Simulation summary

[DFT-r2SCAN] LaTl2P2S7 (space group C2/m), Zn substituting for Tl (3-fold site), 25% Zn: lattice constant a = 21.29 Å, lattice constant b = 6.812 Å, lattice constant c = 9.688 Å, mean distance from the doped site to its 3 nearest neighbours = 2.233 Å, change in volume per atom = 4.413 %
[DFT-HSE06] In₄Ga₂PAs₅ (space group P1, No. 1), neutral interstitial As (Asᵢ), supercell size: 36 atoms, reference: pure elements (remark: doubtful: it includes the strain energy of another functional's geometry): defect formation energy = 2.98 eV
[DFT-r2SCAN] ZnS (zinc monosulfide) (space group P3m1, No. 156), Ru at the Zn position (Ru_{Zn}) (site 5 of 8), sublattice concentration 1/24: net spin moment of the cell = 2 μB, largest spin moment on one atom = 1.317 μB
[DFT-r2SCAN] Ca₂ScRh₇P₃ (space group I4̄m2, No. 119): density of states within about 0.4 eV of the Fermi level = 0.565 states/eV per atom
[DFT-HSE06] TaWS₃Se, N at the S position (N_{S}) (site 1 of 3) in a sheet, sublattice concentration 1/18 (remark: doubtful: it includes the strain energy of another functional's geometry): substitution energy = 1.91 eV
[DFT-HSE06] CuHfP₂ (space group P4/nmm, No. 129): density of states within about 0.2 eV of the Fermi level = 0.255 states/eV per atom
[DFT (LDA)] ZrCuSiP (space group P4/nmm, No. 129), (100) facet, 3.6 Å thick: density of states within about 0.2 eV of the Fermi level = 0.426 states/eV per atom
[HSEsol] K₃In₂Br₅ (space group I4/mmm, No. 139), (110) facet, 9.8 Å thick: ionization potential = 5.13 eV
[DFT-r2SCAN] Ba₂Ag₄SnGe₃ (space group P4̄m2, No. 115), neutral vacancy on the Sn sublattice (V_{Sn}), 40-atom supercell: mean outward shift of the defect site's first shell of neighbours = -0.068 Å, largest shift of a host atom = 0.086 Å
[rev-vdW-DF2] Ge₄Bi₂TaNbO₁₂ (space group P1, No. 1) (remark: doubtful: the cells may differ in a second way, such as a distortion that only some of them made, so their differences needn't come from the stated change): volume = 16.6 Å³ per atom
[TASK] InSb₃S₆ (space group Cmc2₁, No. 36), 2D form, 2L: hole mass (harmonic mean over directions) = 1.071 m_e
[DFT-PBEsol] La₅Co₂Sn (space group Fmmm, No. 69), Fe at the Co position (Fe_{Co}), sublattice concentration 1/8: lattice constant a = 11.04 Å, lattice constant b = 11.03 Å, lattice constant c = 13.78 Å, mean distance from the doped site to its 9 nearest neighbours = 2.934 Å, change in volume per atom = -0.118 %
[DFT-PBEsol] UAgCu₄ (space group F4̄3m, No. 216), Zr at the U position (Zr_{U}), sublattice concentration 1/4 (remark: not the ground state): substitution energy = -2.08 eV
[DFT-r2SCAN] Cd₄S₃Te (space group R3m, No. 160), Cl at the S position (Cl_{S}) (site 2 of 3), sublattice concentration 1/12: lattice constant a = 4.305 Å, lattice constant c = 42.06 Å, mean distance from the doped site to its 4 nearest neighbours = 2.806 Å, change in volume per atom = 1.772 %
[LAK] orthorhombic zinc tin nitride (space group Pna2₁, No. 33), (100) facet, 8.8 Å thick: calculated band gap = 0.37 eV
[DFT-r2SCAN] Mg₂Cd₂Se₃Te (space group Cm, No. 8), neutral vacancy on the Cd sublattice (V_{Cd}) (next to 2 Se and 2 Te), supercell size: 32 atoms, reference: pure elements: defect formation energy = 3.00 eV
[DFT-r2SCAN] Zr₂BTe (space group P6₃/mmc, No. 194), (112̄0) facet, 9.0 Å thick: surface energy = 1.73 J/m²
[DFT-HSE06] TlCu3S2 (space group C2/m), (100) surface, 13.3 Å film: calculated band gap = 1.00 eV
[MS-B86bl] Zr₃Au (space group P4/mmm, No. 123), (110) facet, 9.0 Å thick: work function = 3.64 eV
[r2SCAN-L] Sr2Pd4SnSb3 (space group P-4m2): density of states within about 0.4 eV of the Fermi level = 0.485 states/eV per atom
[SevenNet-0 (machine-learned potential)] MnFe₃ (space group P6₃/mmc, No. 194): elastic constant C44 = 72.95 GPa, Poisson's ratio (Hill average) = 0.253, longitudinal speed of sound in a polycrystal = 5.202 km/s, transverse speed of sound in a polycrystal = 2.991 km/s, elastic Debye temperature = 448.2 K
[HSE06+D3(BJ)] HfSn₄S₃Se₇ (space group P3m1, No. 156), neutral H in an interstitial position (Hᵢ), 45-atom supercell: calculated widest gap near the Fermi level = 0.469 eV, calculated gap between filled and empty levels = 0.000 eV
[mTASK] Rb₂OsCl₄Br₂ (space group I4/mmm, No. 139): net moment = 0.22 μB per atom
[MVS] VMoSn3Te10 (space group Cm): net moment = 0.14 μB per atom